{"formula": "amorphous Ta2O5", "case": "reaction Ta-O + H2 → Ta-H + H-O of one molecule with one Ta-O bond, at one 1.98 Å bond picked for a low transition state and for a low product, with the attacked Ta bonded to 5 O, and the leaving O to 2 Ta at an angle of 105° to the bond", "xc": "transition-state theory on r2SCAN+rVV10", "remark": "not checked against measurements; a learned potential made the glass; other bonds change too; may be several orders of magnitude too high; the search is unsure in glasses with a metal; reducing the cations instead may be far more favourable; the attacked bond doesn't fully break; no tunnelling or back reaction", "log10(k/s⁻¹) at 25 °C, with the molecule already next to the bond": 1.1, "log10 of the reaction rate per bond in s⁻¹ at 25 °C, in equilibrium with the gas at 1 bar": -5.0}
{"formula": "S diffusion into the Si-terminated (112) surface of tetragonal MoSi2", "case": "from the most stable adsorbed state of S to its most stable absorbed state at depth ≤ 2.15 Å, at 1.2 atoms/nm²", "xc": "BEEF-vdW + harmonic transition-state theory on rescaled rev-vdW-DF2 geometries and vibrations", "remark": "not checked against measurements; rough, as the saddle is mainly a motion of other atoms; the saddle leads to a state with a displaced host atom", "log10 of the rate coefficient in 1/s at 200 °C": -45.3, "log10 of the rate coefficient in 1/s at 300 °C": -35.2, "log10 of the rate coefficient in 1/s at 400 °C": -28.1}
{"formula": "SiO2 in the amorphous state", "case": "reaction Si-O + NH3 → Si-NH2 + H-O of one molecule with one Si-O bond, one bond selected for low ETS, r = 1.63 Å, CN(attacked Si) = 4 O, CN(leaving O) = 2 Si, θ(Si–O–Si) = 143°", "xc": "transition-state theory on r2SCAN+rVV10", "remark": "not checked against measurements; a learned potential made the glass; other bonds change too; may be several orders of magnitude too high; includes the molecule's move from another atom, where it may react more easily; no tunnelling or back reaction", "log10(k/s⁻¹) at 25 °C, with the molecule already next to the bond": -2.6}
{"formula": "inward migration of sulfur at the Ni/Si-terminated (111) surface of NiSi", "case": "axes b < a < c, 1.3 S atoms/nm², from its most stable site on the surface to that up to 2.15 Å deep", "xc": "BEEF-vdW + harmonic transition-state theory on rescaled rev-vdW-DF2 geometries and vibrations", "remark": "not checked against measurements; rough, as the saddle is mainly a motion of other atoms; the saddle leads to a state with a displaced host atom", "log10 of the rate coefficient in 1/s at 200 °C": -33.9, "log10 of the rate coefficient in 1/s at 300 °C": -25.9, "log10 of the rate coefficient in 1/s at 400 °C": -20.2}
{"formula": "outward diffusion of N at the Ir(111) surface", "case": "the most weakly bound atom of an adsorbed layer of 5.2 N atoms/nm² (3 per cell), with the others left on the surface, from its most stable site up to 2.15 Å deep to that on the surface", "xc": "rev-vdW-DF2 + harmonic transition-state theory", "remark": "not checked against measurements", "log10 of the rate coefficient in 1/s at 200 °C": 7.4, "log10 of the rate coefficient in 1/s at 300 °C": 8.4, "log10 of the rate coefficient in 1/s at 400 °C": 9.1}
{"formula": "subsurface N migration toward the (0001) surface of Ru", "case": "N coverage 10.5 nm⁻² (6 per cell), least strongly bound atom, lowest-energy site at depth 2.15–4.3 Å → lowest-energy subsurface site at depth ≤ 2.15 Å, others stay on the surface", "xc": "RPBE + harmonic transition-state theory on rescaled rev-vdW-DF2 geometries and vibrations", "remark": "not checked against measurements", "log10 of the rate coefficient in 1/s at 200 °C": 1.9, "log10 of the rate coefficient in 1/s at 300 °C": 3.8, "log10 of the rate coefficient in 1/s at 400 °C": 5.1}
{"formula": "gas-phase reaction Al(C2H5)2(acac) → Al(CH3C(O)CHC(CH2)O)(C2H5) + C2H6", "case": "acac: acetylacetonate", "xc": "transition-state theory on CCSD(T)//PBE0-D3(BJ) with Lindemann falloff", "remark": "the same calculation in ωB97M-V missed its lab check on main-group rates", "lg(k/s⁻¹) at 300 °C in 100 Pa of N2": -8.0}
{"formula": "B diffusion toward the bulk at the Pt(111) surface", "case": "2.1 × 10¹⁴ B atoms/cm², migration from the most favorable site no deeper than 2.15 Å to the most favorable one 2.15–4.3 Å deep", "xc": "rev-vdW-DF2 + harmonic transition-state theory", "remark": "not checked against measurements", "log10 of the rate coefficient in 1/s at 200 °C": -8.5, "log10 of the rate coefficient in 1/s at 300 °C": -4.8, "log10 of the rate coefficient in 1/s at 400 °C": -2.2}
{"formula": "inward hopping of P at the Al termination of Al3Ta(110)", "case": "1.4 P atoms/nm², from its most stable site on the surface to that 2.15 to 5 Å deep", "xc": "RPBE + harmonic transition-state theory on rescaled rev-vdW-DF2 geometries and vibrations", "remark": "not checked against measurements; the saddle leads to a state with a displaced host atom", "log10 of the rate coefficient in 1/s at 200 °C": -37.1, "log10 of the rate coefficient in 1/s at 300 °C": -28.4, "log10 of the rate coefficient in 1/s at 400 °C": -22.3}
{"formula": "hydrogenated amorphous silicon carbonitride (SiCN:H) with 39% H (modelled as Si36N22C28H54)", "case": "reaction Si-H + NH3 → Si-NH2 + H2 of one molecule with one Si-H bond, at one 1.49 Å bond picked for a low transition state, with the attacked Si bonded to 1 H, 1 N and 2 C, and the leaving H to 1 Si", "xc": "transition-state theory on r2SCAN+rVV10", "remark": "not checked against measurements; the glass is a bond-switching model; may be several orders of magnitude too high; the highest of 2 saddles; no tunnelling or back reaction", "log10(k/s⁻¹) at 25 °C, with the molecule already next to the bond": -15.8, "log10 of the reaction rate per bond in s⁻¹ at 25 °C, in equilibrium with the gas at 1 bar": -15.8}
{"formula": "InGaZnO4 in the amorphous state", "case": "reaction Zn-O + H2O → Zn-OH + H-O of one molecule with one Zn-O bond, at one 2.05 Å bond chosen for a low-lying TS, where the attacked Zn has 4 O neighbors and the leaving O has 2 Ga and 2 Zn, at 99°, 113° and 126° to the bond", "xc": "transition-state theory on r2SCAN+rVV10", "remark": "not checked against measurements; a learned potential made the glass; other bonds change too; the search is unsure in glasses with a metal; rough, as the saddle's unstable mode wasn't resolved; no tunnelling or back reaction", "log10(k/s⁻¹) at 400 °C, with the molecule already next to the bond": 4.3, "log10 of the reaction rate per bond in s⁻¹ at 400 °C, in equilibrium with the gas at 1 bar": 4.1, "log10(k/s⁻¹) at 900 °C, with the molecule already next to the bond": 8.1, "log10 of the reaction rate per bond in s⁻¹ at 900 °C, in equilibrium with the gas at 1 bar": 4.7}
{"formula": "hydrogenated amorphous carbon with 36 atomic percent hydrogen (simulated as C96H54)", "case": "reaction C=C + HF → C(F)-CH of one molecule with one C=C bond, at one 1.34 Å bond picked as typical, with the attacked C bonded to 3 C, and the double bond's other C to 1 H and 2 C at angles of 118° and 118° to the bond", "xc": "transition-state theory on r2SCAN+rVV10", "remark": "not checked against measurements; the glass is a bond-switching model; may be several orders of magnitude too high; no tunnelling or back reaction", "log10(k/s⁻¹) at 25 °C, with the molecule already next to the bond": 0.8, "log10 of the reaction rate per bond in s⁻¹ at 25 °C, in equilibrium with the gas at 1 bar": -23.9}